Simulation summary

CaMgSbI, isolated sheet, bilayer, one layer rotated by 180°, I directly above I
functional: r²SCAN+D3(BJ)
IP: 5.44 eV

LaFI2, sheet, two layers, parallel, I over I
functional: r²SCAN
IP: 6.78 eV

CrSCl, sheet, two layers, parallel, Cl over Cr
functional: HSE06
remark: doubtful
IP: 7.87 eV

LuOBr, sheet, two layers, parallel, Br over Br
functional: r²SCAN+D4
IP: 7.43 eV

ordered Ga0.5Al0.5Se0.5S0.5, isolated sheet
functional: rVV10
remark: doubtful
IP: 5.62 eV

Sb2SSe2, isolated sheet, bilayer, parallel stacking, Se over Se
functional: optB88-vdW
IP: 5.59 eV

PbAt2, isolated sheet, untwisted bilayer, At over a subsurface At site of the other layer
functional: TASK
IP: 6.11 eV

SiP (silicon phosphide), isolated sheet, bilayer, parallel stacking, P over Si
functional: r²SCAN
IP: 5.76 eV

NiO2 (nickel dioxide), isolated sheet, bilayer, parallel stacking, O over Ni
functional: TASK
IP: 8.51 eV

Mg2Ga2S5 (magnesium gallium sulfide), isolated sheet, untwisted bilayer, S over a subsurface S site of the other layer
functional: rVV10
IP: 5.69 eV

SiS2 (silicon disulfide), isolated sheet, 180°-twisted bilayer with S directly above non-interfacial S
functional: HSE12s
IP: 7.08 eV

ordered Sn0.5Ge0.5Te, isolated sheet, bilayer, parallel stacking, Sn over Te
functional: mTASK
remark: doubtful
IP: 4.59 eV

Sc2Se3 (scandium(III) selenide), isolated sheet, bilayer, parallel stacking, Se over Se
functional: mTASK
IP: 6.86 eV

Sb2S2Te, isolated sheet, bilayer, parallel stacking, S over Sb
functional: r²SCAN+D3(BJ)
IP: 5.95 eV

SnAt2, isolated sheet
functional: HSE06
IP: 5.82 eV

InGaSe2, sheet
functional: HSE06+D3(BJ)
remark: doubtful
IP: 6.30 eV

Po2Bi2S, isolated sheet
functional: r²SCAN+D4
IP: 5.09 eV

GeP (germanium phosphide), isolated sheet, untwisted bilayer, P over a subsurface P site of the other layer
functional: HSE06+D3
IP: 5.70 eV

ordered InSe0.5S0.5, isolated sheet, bilayer, one layer rotated by 180°, S directly above Se
functional: LDA
remark: doubtful
IP: 5.90 eV

Po3Bi2, isolated sheet, 180°-twisted bilayer with Po directly above non-interfacial Po
functional: r²SCAN+rVV10
IP: 4.81 eV

SnHgSe2 (tin mercury selenide), isolated sheet, bilayer, one layer rotated by 180°, Se directly above Sn
functional: rVV10
remark: doubtful
IP: 4.70 eV

GaTeSiAs, isolated sheet, bilayer, parallel stacking, Te over Si
functional: rev-vdW-DF2
remark: doubtful
IP: 5.41 eV

Pb2Bi2S5 (lead bismuth sulfide), isolated sheet, untwisted bilayer, S over a subsurface S site of the other layer
functional: sX-LDA
remark: doubtful: the run may have ended in a false, metastable or unconverged electronic or spin state
IP: 6.55 eV

BSe (boron monoselenide), isolated sheet, bilayer, parallel stacking, Se over Se
functional: r²SCAN+D3(BJ)
IP: 5.74 eV

CaTlSCl, isolated sheet, bilayer, parallel stacking, Tl over Ca
functional: HSE06
remark: doubtful
IP: 7.52 eV

PbSnSe2 (lead tin selenide), isolated sheet
functional: LDA
remark: doubtful
IP: 5.90 eV

NbS2H, sheet, two layers, turned 180°, S over S
functional: HSE03
IP: 6.82 eV

NpO2F2 (neptunyl fluoride), isolated sheet, bilayer, parallel stacking, O over O
functional: BEEF-vdW
IP: 7.80 eV

Ca2In2S5 (calcium indium sulfide), isolated sheet, bilayer, parallel stacking, S over S
functional: HSE06+D3
IP: 6.25 eV

ordered GaTe0.5Se0.5, isolated sheet, bilayer, one layer rotated by 180°, Se directly above Ga
functional: HSEsol
remark: doubtful
IP: 5.32 eV

VSe2H, isolated sheet, bilayer, parallel stacking, Se over Se
functional: HSE06+D3
IP: 6.07 eV

WSTe, isolated sheet, bilayer, parallel stacking, S over W
functional: r²SCAN+D3(BJ)
remark: doubtful
IP: 3.16 eV